Calculated properties

Compound & Symmetry & System & Method & Remark & Result & experiment \\
\hline
Pt2Tl3 & P-3m1 & - & AM05 & - & wavenumber of the lowest-lying optical phonon at the Brillouin zone centre (negative if imaginary) 59.98 cm⁻¹ & - \\
DySnO & P4/nmm & - & MACE-MPA-0 (machine-learned potential) & not the ground state & wavenumber of the lowest-lying optical phonon at the Brillouin zone centre (negative if imaginary) 19.30 cm⁻¹ & - \\
rhombohedral In$_3$Ga$_4$PAs$_6$ & R3m, #160 & - & PET-OMat-S (machine-learned potential) & - & wavenumber of the lowest-lying optical phonon at the Brillouin zone centre (negative if imaginary) 28.18 cm⁻¹ & - \\
cubic UCo$_4$Al & F-43m, #216 & - & PBEsol & - & wavenumber of the lowest-lying optical phonon at the Brillouin zone centre (negative if imaginary) -90.63 cm⁻¹ & - \\
hexagonal MoZn$_5$ & P-62m, #189 & - & PBEsol & - & wavenumber of the lowest-lying optical phonon at the Brillouin zone centre (negative if imaginary) 110.4 cm⁻¹ & - \\
tetragonal CaBi$_4$O$_6$Br$_2$ & I4/mmm, #139 & - & HSE06+D3(BJ) & - & wavenumber of the lowest-lying optical phonon at the Brillouin zone centre (negative if imaginary) 29.76 cm⁻¹ & - \\
Sc4Ag2NiAl & R-3m & - & PBEsol & - & wavenumber of the lowest-lying optical phonon at the Brillouin zone centre (negative if imaginary) 47.85 cm⁻¹ & - \\
orthorhombic Ca$_2$Pd$_2$Zn & Immm, #71 & - & MACE-MPA-0 (machine-learned potential) & - & wavenumber of the lowest-lying optical phonon at the Brillouin zone centre (negative if imaginary) 82.73 cm⁻¹ & - \\
hexagonal MgZrAu & P-62m, #189 & - & SevenNet-l3i5 (machine-learned potential) & - & wavenumber of the lowest-lying optical phonon at the Brillouin zone centre (negative if imaginary) 46.23 cm⁻¹ & - \\
hexagonal Zr$_2$PtPdGa$_2$ & P-6m2, #187 & - & PBEsol & - & wavenumber of the lowest-lying optical phonon at the Brillouin zone centre (negative if imaginary) 74.11 cm⁻¹ & - \\
tetragonal BaNiPdP$_4$ & I-4m2, #119 & - & PBEsol & - & wavenumber of the lowest-lying optical phonon at the Brillouin zone centre (negative if imaginary) 83.00 cm⁻¹ & - \\
tetragonal Ni$_{13}$CoIr$_2$ & P4/mmm, #123 & - & MACE-MPA-0 (machine-learned potential) & - & wavenumber of the lowest-lying optical phonon at the Brillouin zone centre (negative if imaginary) -107.5 cm⁻¹ & - \\
orthorhombic CoNi$_5$ & Cmmm, #65 & - & MEAM (force field) & - & wavenumber of the lowest-lying optical phonon at the Brillouin zone centre (negative if imaginary) 191.4 cm⁻¹ & - \\
YLuBi2 & P4/mmm & on the lattice of YUBi2 & PBEsol & - & wavenumber of the lowest-lying optical phonon at the Brillouin zone centre (negative if imaginary) 42.85 cm⁻¹ & - \\
rhombohedral InGa$_4$Al$_2$Sb$_7$ & R3m, #160 & - & MACE-MPA-0 (machine-learned potential) & - & wavenumber of the lowest-lying optical phonon at the Brillouin zone centre (negative if imaginary) 24.51 cm⁻¹ & - \\
tetragonal ZrIr$_2$Si$_2$ & I4/mmm, #139 & - & SevenNet-l3i5 (machine-learned potential) & - & wavenumber of the lowest-lying optical phonon at the Brillouin zone centre (negative if imaginary) 81.45 cm⁻¹ & - \\
monoclinic Pt$_7$Li$_3$ & C2/m, #12 & - & PET-OMat-S (machine-learned potential) & - & wavenumber of the lowest-lying optical phonon at the Brillouin zone centre (negative if imaginary) 56.23 cm⁻¹ & - \\
tetragonal CaRu$_2$BSi$_2$ & P4/mmm, #123 & - & PET-OMAD-S (machine-learned potential) & - & wavenumber of the lowest-lying optical phonon at the Brillouin zone centre (negative if imaginary) 112.4 cm⁻¹ & - \\
trigonal CoCu$_3$Sn$_4$ & P-3m1, #164 & - & PBEsol & - & wavenumber of the lowest-lying optical phonon at the Brillouin zone centre (negative if imaginary) 72.52 cm⁻¹ & - \\
cubic BaZrO3 & Pm-3m & -2% biaxial strain in the (110) plane & PBEsol & - & wavenumber of the lowest-lying optical phonon at the Brillouin zone centre (negative if imaginary) 68.36 cm⁻¹; mean high-frequency relative permittivity 4.941; mean long-wavelength refractive index 2.223 & unstrained BaZrO3 (Pm-3m): electronic permittivity 4 \\
tetragonal MgCo$_2$Pb & P4/mmm, #123 & - & PBEsol & - & wavenumber of the lowest-lying optical phonon at the Brillouin zone centre (negative if imaginary) 116.5 cm⁻¹ & - \\
tetragonal Zn$_3$SeTe$_2$ & I-4m2, #119 & - & Stillinger-Weber (force field) & - & wavenumber of the lowest-lying optical phonon at the Brillouin zone centre (negative if imaginary) 74.02 cm⁻¹ & - \\
orthorhombic Ca$_2$Pt$_2$Zn & Immm, #71 & - & MACE-MPA-0 (machine-learned potential) & - & wavenumber of the lowest-lying optical phonon at the Brillouin zone centre (negative if imaginary) 78.86 cm⁻¹ & - \\
tetragonal AuCu$_2$GeTe$_4$ & I-42m, #121 & - & PET-MAD-S 1.6 (machine-learned potential) & - & wavenumber of the lowest-lying optical phonon at the Brillouin zone centre (negative if imaginary) 42.12 cm⁻¹ & - \\
cubic TiMoCo$_6$ & Fm-3m, #225 & - & PET-OMat-S (machine-learned potential) & - & wavenumber of the lowest-lying optical phonon at the Brillouin zone centre (negative if imaginary) 109.9 cm⁻¹ & - \\
TiAu6Al6 & Immm & - & EAM (force field) & doubtful: it relaxed to a cell whose proportions differ from the given one's by over 8% & wavenumber of the lowest-lying optical phonon at the Brillouin zone centre (negative if imaginary) -41.72 cm⁻¹ & - \\
rhombohedral Ti$_4$Co$_3$ & R-3, #148 & - & PET-OMat-S (machine-learned potential) & - & wavenumber of the lowest-lying optical phonon at the Brillouin zone centre (negative if imaginary) 115.5 cm⁻¹ & - \\
tetragonal Cd$_3$SnS$_3$Se & P4/mmm, #123 & - & PET-MAD-S 1.6 (machine-learned potential) & - & wavenumber of the lowest-lying optical phonon at the Brillouin zone centre (negative if imaginary) -33.19 cm⁻¹ & - \\
orthorhombic LaScAl$_2$O$_6$ & Imm2, #44 & - & MACE-MPA-0 (machine-learned potential) & - & wavenumber of the lowest-lying optical phonon at the Brillouin zone centre (negative if imaginary) -117.0 cm⁻¹ & - \\
IrSnSe4 & P2/m & - & rev-vdW-DF2 & - & wavenumber of the lowest-lying optical phonon at the Brillouin zone centre (negative if imaginary) 80.27 cm⁻¹ & - \\
tetragonal W$_2$MnPtNi$_2$ & P4mm, #99 & - & PET-OMat-S (machine-learned potential) & not the ground state & wavenumber of the lowest-lying optical phonon at the Brillouin zone centre (negative if imaginary) 65.02 cm⁻¹ & - \\
orthorhombic Ti$_3$V$_2$Mn$_3$ & Immm, #71 & - & MACE-MPA-0 (machine-learned potential) & - & wavenumber of the lowest-lying optical phonon at the Brillouin zone centre (negative if imaginary) 107.9 cm⁻¹ & - \\